Simulation summary

SnGe₂SiO₈ (Cmmm, #65), uniaxial [010] strain of +0.8%; rigid-ion Morse (force field); total energy per atom referenced to zero strain 0.777 meV per atom; uniaxial normal stress (compression negative) 3.159 GPa
C15 NbCo₂ (Fd3̄m, #227); r2SCAN meta-GGA; bulk modulus B_0 255 GPa
PdNb2S6 (C2/m), -2% uniaxial strain along [010]; rVV10; mean atomic volume 19.7 Å3/atom
Pt5Sn2 (P4/mmm); SG4; mean atomic volume 17.3 Å3/atom
NiV2Ge2 (C2/m); SevenNet-l3i5 (machine-learned potential); lowest optical phonon frequency at Γ (imaginary shown as negative) 81.86 cm^-1
WTaCo8Al2 (P3m1); WC; net magnetization 0.16 Bohr magnetons per atom
C7H3ClN2O2 (P-1), -0.8% uniaxial strain along [010]; r2SCAN+D3(BJ); total energy per atom referenced to zero strain 0.048 meV per atom; uniaxial normal stress (compression negative) -0.064 GPa
Cd3Sn2Se3TeS (Cm); GGA-PBEsol; hole effective mass m_h* harmonically averaged over directions 1.199 m_e